We ran transition-state theory on HSE06-D3(BJ)//r²SCAN+rVV10 on the reaction SiH4(g) → SiH3* + H* (dissociative adsorption) at the two atoms of one dimer (bare Ge and bare Ge) on clean silicon (001) surface with a 2×1 reconstruction (2.36 nm² cell) (remark: r2SCAN+rVV10 missed its lab check on barriers) and found that its common logarithm of the rate constant in s⁻¹ for the adsorbed reactant to cross the barrier at 800 °C is 9.4 and its common logarithm of the rate constant in s⁻¹ for the adsorbed reactant to cross the barrier at 1000 °C is 9.9.